alpha-quartz SiO2, Sn(Si) center, -1 charge state, S = 1/2, symmetry close to C1; r2SCAN on HSE06 geometries (remark: a lower, rearranged state exists); spin population summed over all O atoms 0.55 electrons; spin population summed over all Si atoms 0.01 electrons; spin population summed over all Sn atoms 0.44 electrons
C [Fd-3m], interstitial Li, charge -1, no free-carrier scattering; HSE06 (partly with r2SCAN force constants) + T-matrix and Boltzmann transport (remark: the same calculation in r2SCAN missed its lab check on dopants that give free carriers; from a small supercell, whose images affect the defect strongly); 300 K lattice thermal conductivity at a defect density of 1E17 cm-3 2610 W/(m K); κL at room temperature with 1 × 10¹⁸ defects/cm³ 2520 W/(m K); lattice thermal conductivity at room temperature for a defect concentration of 1 × 10¹⁹ cm⁻³ 1960 W/(m K); lattice thermal conductivity at room temperature for a defect concentration of 1 × 10²⁰ cm⁻³ 987 W/(m K); phonon thermal conductivity at room temperature and a defect density of 1 × 10²¹ cm⁻³ 409 W/(m K)
SiH(CH3)3* on Ru(0001); detailed balance with unit sticking on r2SCAN+rVV10//rev-vdW-DF2 (remark: the same calculation in rev-vdW-DF2 missed its lab check on binding energies); log10 of the rate constant for desorption in s⁻¹ at 200 °C 9.6; log10 of the rate constant for desorption in s⁻¹ at 300 °C 10.5; log10 of the rate constant for desorption in s⁻¹ at 400 °C 11.1
interstitial C near SiO2 on the (0001) and (000-1) faces of 4H-SiC, 2.4 Å into the 4H-SiC from interface 2, the C face, (000-1), of 4H-SiC against SiO2, bonded to 2 C at charge +2, bonded to 2 C + 2 Si at charge -2; HSE06 hybrid DFT (remark: one site in one model; one charge is only metastable; this method missed its lab check); -1/-2 trap level above the valence band edge of 4H-SiC 3.27 eV; ε(-1/-2) relative to the conduction band minimum of 4H-SiC, measured downward -0.14 eV; (-1/-2) charge transition level above the a-SiO2 VBM 5.66 eV; Ec − E(-1/-2), amorphous SiO2 1.82 eV
a Ga dangling bond (backed by three N) with added H near the interface of SiO2 on the polar faces of Al0.25Ga0.75N, 0.5 Å into the Al0.25Ga0.75N from interface 1, the metal face, (0001), of Al0.25Ga0.75N against SiO2; r2SCAN meta-GGA (remark: one site in one model; a lower structure may be missing; the passivant doesn't stay bonded at the defect; the defect moves or rebonds away from this site; the same calculation in HSE06 missed its lab check); thermodynamic charge-state transition energy (+2/0) from the valence band top of Al0.25Ga0.75N 1.34 eV
the gas-phase dissociation InMe2(Me-amd) → InMe(Me-amd) + CH3, Me-amd: N,N'-dimethylacetamidinato; B2GP-PLYP-D3(BJ)//ωB97X-D3(BJ) (remark: not checked against measurements); bond strength (BDE, 0 K) 2.73 eV
low-density amorphous InGaZnO4 (5.24 g/cm³), Ga atom (neighbours O at 1.83, 1.86, 1.87 and 1.93 Å; nearest metal Zn at 2.96 Å; 3.72 Å from the defect) at an O vacancy (charge +2; the missing O was bonded to 1 In and 2 Ga; nearest metals Ga at 1.9 Å, Ga at 2.0 Å, In at 2.6 Å, In at 3.0 Å and Zn at 3.5 Å); r2SCAN ΔSCF (remark: not checked against measurements; a learned potential made the glass; without the cell's charged background, about 0.2 eV higher per unit of positive charge); EB(Ga 2p) − ⟨EB(Ga 2p, defect-free film)⟩ 0.63 eV
t-phase HfO2 (space group P42/nmc) with 12.5 cation% Ti, zero external stress, random alloy modelled by one Hf28Ti4O64 SQS; r2SCAN meta-GGA (remark: the same calculation in r2SCAN+rVV10 missed its lab check; the tetragonal cell is distorted, and is tetragonal only on average; the cell is held, and may deform if free; linear only in small fields); one third of the trace of the static dielectric tensor at fixed strain 46.3; smallest principal component of the clamped static dielectric tensor 19.2; middle principal static relative permittivity at fixed strain 44.4; largest principal low-frequency dielectric constant, clamped (fixed strain) 75.4
F-terminated amorphous HfO2 (6.7 F nm⁻²), C atom (bonded to H and 2 C; one of 5 alike) of intact adsorbed aniline, surface coverage 0.84 nm⁻²; PBEsol ΔSCF on r2SCAN+rVV10 geometries (remark: its lab check passed, but had no case like this; one small patch, and a learned potential made the glass; the surface is metastable, as it has a lower form); C 1s core ionization energy (relative to the vacuum level of the surface with no adsorbate, calibrated using one experimental peak) 290.71 eV
the reaction cyclo[CCH(O)CH2CH2CCHCHCH]* → CCHCHCHCCH2CH2CHO* on Rh(111); optB88-vdW//rev-vdW-DF2 (remark: not checked against measurements); ΔE of reaction with adsorbates at infinite separation -0.03 eV
cyclo[CH2CH2CH2CH2CH2](ads) → cyclo[CH2CH2CH2CH2CH](ads) + H(ads) over Si-terminated NbSi2 (10-12); rev-vdW-DF2 (remark: this method missed its lab check); reaction barrier measured from the adsorbed reactant 1.26 eV; apparent activation barrier, referenced to the gas-phase reactant 0.83 eV
gaseous Bi(OMe)3, name: trimethoxobismuth; CCSD(T)//ωB97X-D3(BJ) (remark: not checked against measurements); ionisation energy (vertical) 9.86 eV; adiabatic ionisation potential (AIP) 8.98 eV; AEA 0.66 eV; anion vertical detachment energy 2.28 eV